Calculated properties

MoF on the (110) surface of molybdenum precovered with 6.2 oxygen atoms per nm², 1.12 nm² of surface per periodic cell
functional: rev-vdW-DF2
nearest-neighbour distance from adsorbate Mo to surface Mo: 2.44 Å
length of the Mo–F bond in the adsorbed state: 1.87 Å

MoO2NCl/β-Mo2N(001) (mixed Mo/N termination)
functional: rev-vdW-DF2
nearest-neighbour distance from adsorbate Mo to surface Mo: 2.68 Å
d(Cl_ads–Mo_surf), shortest: 2.46 Å
d(N_ads–Mo_surf), shortest: 1.92 Å
d(O_ads–Mo_surf), shortest: 1.89 Å
length of the Mo–Cl bond in the adsorbed state: 2.65 Å
length of the Mo–N bond in the adsorbed state: 1.81 Å